Computed values

Al₄Cu₂NiRh (space group C2), Pt-on-Ni substitution (Pt_Ni), 1 in 4 / GGA-PBEsol / energy of substitution: -0.6 eV
CoAuIn3 (space group P3m1), (11-20) surface, 9.0 Å film / HISS / mean density of states in a window of roughly ±0.2 eV centred on EF: 0.380 states/eV per atom